Q: What does rVV10 give for a neutral vanadium vacancy (Vac_V) (site 1 of 3) in MoV3Se8 (space group Pm, #6) (cell size N_atoms = 24)?
A: The DOS near EF (about ±0.4 eV) is 0.582 states/eV per atom, the spin polarisation of the electronic states near the Fermi level is 2.23 %, the net spin magnetic moment per cell is 0.895 Bohr magnetons and the largest local magnetic moment (spin contribution) is 0.429 Bohr magnetons.